Computed values

Al$_{6}$CuNi$_{2}$Pt$_{3}$ (Cmmm, no. 65), V$_{Al}^{×}$ (next to 6 Al, 4 Ni and 4 Pt), 24-atom supercell | optB86b-vdW | density of electronic states g(E) within roughly 0.4 eV on either side of the Fermi level: 0.378 states/eV per atom
Sc10Sb3Te3 (P-62m), In substituting for Sc (next to 3 Sb, 2 Sc and 3 Te), 1 in 20 | PBEsol | density of electronic states g(E) within roughly 0.4 eV on either side of the Fermi level: 0.786 states/eV per atom
Sn$_{2}$Si$_{7}$C (R3m, no. 160), V$_{Sn}^{×}$ (next to 3 C and 1 Si), 40-atom supercell | r²SCAN+rVV10+SOC | density of electronic states g(E) within roughly 0.4 eV on either side of the Fermi level: 0.163 states/eV per atom
Y2AgAl8 (P4/mmm), neutral Al vacancy (site 1 of 3), 33-atom cell | r2SCAN | density of electronic states g(E) within roughly 0.4 eV on either side of the Fermi level: 0.321 states/eV per atom
Al$_{3}$CuCoRhHf$_{3}$ (P-6, no. 174), Co$_{Al}^{×}$, 27-atom supercell | LDA | density of electronic states g(E) within roughly 0.4 eV on either side of the Fermi level: 0.578 states/eV per atom | spin polarization near the Fermi level: -3.13 % | M$_{tot}$ per cell: 0.330 μB | largest local spin magnetic moment μ$_{spin}$: 0.343 μB
MoW$_{2}$TaSe$_{8}$ (P-6m2, no. 187), V$_{Se}^{×}$ (site 1 of 4), 36-atom supercell | HSE06 | density of electronic states g(E) within roughly 0.4 eV on either side of the Fermi level: 0.179 states/eV per atom
rutile-type IrO$_{2}$, S$_{O}$, 1/16 substitution | optB86b-vdW | density of electronic states g(E) within roughly 0.4 eV on either side of the Fermi level: 0.471 states/eV per atom
Ni$_{2}$Pt$_{3}$CoSi$_{6}$ (P4mm, no. 99) | HSE06 | density of electronic states g(E) within roughly 0.4 eV on either side of the Fermi level: 0.116 states/eV per atom